Calculated properties

| Formula | Space group | Case | Theory | Remark | Result |
|---|---|---|---|---|---|
| Sc2ZnGa(1 1 0) surface | Fm-3m | 9.3 Å film | N12 | - | workfunction 3.55 eV |
| M'-type gadolinium orthotantalate | - | Mo substitutional on Ta, 25% Mo | HISS | - | calculated energy gap between occupied and unoccupied states 2.931 eV; M_tot per cell 29 μ_B; largest single-site spin moment (m_max) 6.944 μ_B |
| IrRuRh3Pt2 | Cm | - | DFT (r2SCAN) | - | crystal density 16.60 g/cm^3; average nearest-neighbor distance 2.679 Å; cell parameter a 8.608 Å; b lattice parameter 3.834 Å; cell parameter along the c axis 6.078 Å; cell angle beta (conventional cell) 98.17 ° |
| tungsten sulfide selenide (WSeS) | C2/m | - | rev-vdW-DF2 | doubtful | me* 0.51 m0 |
| AgCuHgGeS4 | I-4 | Pt substitutional on Cu, 1 in 4 | MACE-MPA-0 (machine-learned potential) | - | energy of substitution 1.13 eV |
| InWO4F | C2/m | neutral W vacancy, 42-atom cell, from the pure elements | DFT (r2SCAN) | doubtful: this method may have relaxed the cell to another structure than the given one | E_form 18.09 eV |
| Ta6Cr5Mn(0 0 1) surface | Immm | 6.5 Å film | DFT (PBEsol) | doubtful | spin polarization around the Fermi energy -1.07 % |
| B2 YbZn | Pm-3m | Au substitutional on Zn, 1 in 16 | r²SCAN+D3(BJ) | - | energy of substitution -1.15 eV |